First-principles data

| Formula | Space group | System | Functional | Result |
|---|---|---|---|---|
| AlBeZnAgTe4 | P222 | - | HSE | complexity factor of the holes in HSE06 0.8; hole mass in HSE06, in the lightest direction 0.30 mₑ; hole mass in HSE06, in the heaviest direction 0.54 mₑ; least vertical distance from the holes' band to the next, near its edge, in HSE06 0.12 eV; assured complexity factor of the holes in HSE06 0.8; assured density-of-states mass of the holes in HSE06 0.35 mₑ |
| SnZnHgCu2Li2SiS8 | P2 | - | HSE | calculated least direct gap 2.22 eV; calculated band gap with spin-orbit coupling 2.21 eV |
| HgMnTe3O12 | P21/c | (001) surface | r2SCAN+U | adsorption energy of H2O on a metal or metalloid ion -1.27 eV; adsorption energy of NH3 on a metal or metalloid ion -1.90 eV; adsorption energy of H2O on a metal or metalloid ion less that of NH3 0.63 eV |
| BiSr2Li3 | R-3m | (11-20) slab | r2SCAN+rVV10 | surface energy 0.5 J/m2 |
| ZnSiO2(OH)2 | C2 | (101) surface | r2SCAN+D4 | surface energy 0.6 J/m2 |
| Zn2KCsO3 | Cm | - | HSE | volume 17 Å³/atom |
| Zn4Sb2Te3 | P-4m2 | interstitial H | the study of a defect in HSE06 (with r2SCAN+rVV10's lattice and size correction) | defect's donor level by HSE06, below the conduction-band bottom 1.15 eV; defect's acceptor level by HSE06, above the valence-band top 0.39 eV; defect's deepest level by HSE06, from the nearer band edge 0.39 eV; formation energy of interstitial H⁺ at the valence-band top, from H2 gas, by HSE06 1.29 eV |
| SrBaSF2 | P3m1 | - | HSE | calculated band gap 3.8 eV |